SrZnGe2O6 (space group R-3) by MACE-MPA-0 (machine-learned potential) -> arithmetic mean of the Voigt and Reuss shear moduli 47.02 GPa, E_VRH 122.9 GPa, C11 239.5 GPa, C12 97.73 GPa, C13 36.00 GPa, C33 170.4 GPa
HfRhAgSn (space group F-43m) by HSE06 hybrid DFT -> lowest zone-center optical phonon frequency (negative if imaginary) 99.68 cm-1
Ag₇In (space group Fm3̄m) by vdW-DF-C09 (remark: doubtful: the k-mesh, or the interpolation on it, may be too coarse) -> average DOS within approximately ±0.2 eV of the Fermi level 0.197 states/eV per atom
Na6Fe2O5 (space group Cm) by DFT (PBEsol) (remark: doubtful) -> harmonic average of the effective mass of holes over crystal directions 2.873 m₀
BaZnAlGa2 (space group Imm2) by DFT-LDA -> cell volume per atom 21 Å^3/atom
Co₃Ni₇PdPt (space group Fmmm) by PET-OMat-S (machine-learned potential) -> B0 180 GPa
CaIn₄Ti₂ (space group I4/mmm) by HSE06 hybrid DFT -> B0 75 GPa
Sn3GeO8 (space group Pmmm), -1% biaxial strain in the (010) plane by r2SCAN meta-GGA -> electron effective mass m* 0.22 m₀
Al₅AuMoTa (space group Pmm2), +1% (100) biaxial strain by AM05 -> average DOS within approximately ±0.2 eV of the Fermi level 0.299 states/eV per atom, energy difference ΔE with respect to the unstrained lattice 2.096 meV atom⁻¹, avg. in-plane stress (+ = tension) 2.115 GPa
CaLaTe₄Y₂ (space group P2/m) by PET-OMAD-S (machine-learned potential) (remark: without LO-TO splitting) -> top zone-centre optical mode 178 cm-1
WSnS4 (space group Pmmn) by DFT (PBEsol) -> average DOS within approximately ±0.4 eV of the Fermi level 0.386 states/eV per atom
GeInP (space group P3m1) by BLYP (remark: doubtful: it includes the strain energy of another functional's geometry) -> energy relative to the P63mc phase 14.12 meV atom⁻¹
SrHOI (space group P63mc) by DFT (PBEsol) -> cell volume per atom 22 Å^3/atom
AsBi₃Ca₈O₂ (space group Amm2) by HSE06 hybrid DFT -> lattice parameter along the a axis 6.622 Å, cell length b 6.622 Å, cell parameter along the c axis 16.50 Å, density 4.841 g/cm^3, average nearest-neighbor distance 2.674 Å
BaF₆NaV (space group P312) by TASK -> magnetic moment 0.2 μ_B/atom
HfS₂Se₂Sn (space group P2/m) by SevenNet-0 (machine-learned potential) (remark: doubtful: it includes the strain energy of another functional's geometry) -> ΔHf -0.9 eV atom⁻¹
Ag2CuIn (space group P3m1) by WC -> ΔHf 0.1 eV atom⁻¹
ordered In₀.₅Al₀.₅N (space group C2/m) by r2SCAN meta-GGA -> cell volume per atom 11 Å^3/atom
C₄H₆Cl₁₀Si₄ (space group P1̄), at 8 GPa by r²SCAN+D3(BJ) -> lowest zone-center optical phonon frequency (negative if imaginary) 90.01 cm-1
Mg₂O₇SrTi₂ (space group P1), ordered Cm structure with 67% unlike-atom pairs by HSE06 hybrid DFT -> calculated band gap Eg 2.3 eV
As2SSe2 (space group R-3m), at 4 GPa by HSE06+D3(BJ) -> calculated Eg^dir 0.389 eV
Co₂O₃Sr (space group Cmmm), under +2.25% shear between [001] and [010] by r2SCAN meta-GGA (remark: doubtful) -> magnetic moment 0.4 μ_B/atom
BaO₃Zr (space group I4/mcm), under +6.75% shear between [110] and [001] by HSE06 hybrid DFT -> calculated Eg^dir 4.441 eV, energy difference ΔE with respect to the unstrained lattice 19.25 meV atom⁻¹, shear component of the stress tensor 6.273 GPa [measured: unstrained BaO3Zr (cubic perovskite, Pm-3m): smallest direct gap 5.3 eV (Gamma-Gamma)]
Nb3Se (space group Pm-3n) by DFT (PBEsol) -> cell volume per atom 17 Å^3/atom